{"formula": "Sc diffusion along the (101̄1)[12̄10] symmetric tilt grain boundary in hcp Ru", "xc": "RPBE", "remark": "the same calculation in r2SCAN missed its lab check", "activation energy including any defect formation (along [1-210]) [eV]": 3.39, "activation energy including any defect formation (along [10-1-2]) [eV]": 4.18, "activation energy in the easiest direction minus the bulk's [eV]": -1.07, "activation energy in the easiest direction minus the bulk's, plus the segregation energy [eV]": -1.53}